MgY2Cu2 (P4/mbm), neutral Y interstitial (Y_i), 30-atom cell, from the pure elements
functional: PET-OMat-S (machine-learned potential)
formation energy: 1.91 eV

La2ZnO2 (I4/mmm), neutral O vacancy (V_O), 25-atom cell, from the pure elements
functional: MACE-MPA-0 (machine-learned potential)
formation energy: 6.04 eV

SnSi3C2Ge2 (P3m1), neutral Sn vacancy (V_Sn) (site 2 of 2), 48-atom cell, from the pure elements
functional: mBEEF
remark: doubtful: it includes the strain energy of another functional's geometry
formation energy: 1.59 eV

Mg14GaSn (P-6m2), neutral Ga-on-Mg antisite defect (Ga_Mg) (next to 2 Ga and 10 Mg), 32-atom cell, from the pure elements
functional: MACE-MPA-0 (machine-learned potential)
formation energy: -0.21 eV

SrLaSi4 (I-4m2), neutral Sr interstitial (Sr_i), 30-atom cell, from the pure elements
functional: vdW-DF3-opt2
remark: doubtful: it includes the strain energy of another functional's geometry
formation energy: 4.24 eV

Rb2OsF6 (Fm-3m), neutral F interstitial (F_i), 36-atom cell, from the pure elements
functional: GGA-PBEsol
formation energy: -1.95 eV

YGaSe2 (R-3m), neutral Y vacancy (V_Y), 28-atom cell, from the pure elements
functional: LDA
remark: doubtful: it includes the strain energy of another functional's geometry
formation energy: 6.19 eV

ZrPt6Zn5 (C2/m), neutral Zn vacancy (V_Zn) (site 1 of 3), 36-atom cell, from the pure elements
functional: r²SCAN
remark: doubtful
formation energy: 1.30 eV

HfPdSi (P21/m), neutral Pd vacancy (next to 5 Hf, 3 Pd and 4 Si), 36-atom cell, from the pure elements
functional: MACE-MPA-0 (machine-learned potential)
formation energy: 2.27 eV

SnGe11 (Pmm2), neutral Sn-on-Ge antisite defect (Sn_Ge) (site 5 of 7), 24-atom cell, Ge-rich
functional: r²SCAN+rVV10
remark: doubtful: it includes the strain energy of another functional's geometry
formation energy: -0.08 eV

Ba2SrMg (P4mm), neutral Ba vacancy (V_Ba) (13-fold site), 32-atom cell, from the pure elements
functional: r²SCAN+D3(BJ)
remark: doubtful: it includes the strain energy of another functional's geometry
formation energy: 1.54 eV

Sn3GeSi2 (Cm), neutral Sn vacancy (V_Sn) (site 3 of 6), 36-atom cell, from the pure elements
functional: LAK
remark: doubtful: it includes the strain energy of another functional's geometry
formation energy: 1.73 eV